Al6Si5 (R-3c), 15 GPa by SCAN => hole eff. mass (directional harmonic avg.) 0.368 m₀
Sn6H16O4P2 (P-1) by DFT (LDA) => hole eff. mass (directional harmonic avg.) 1.409 m₀
B3 BeSe, -2% biaxial strain parallel to (111) by DFT (LDA) => hole eff. mass (directional harmonic avg.) 0.341 m₀
ordered SrZr0.5Ti0.5O3 (P4/mmm) by DFT-r2SCAN (remark: doubtful) => hole eff. mass (directional harmonic avg.) 1.291 m₀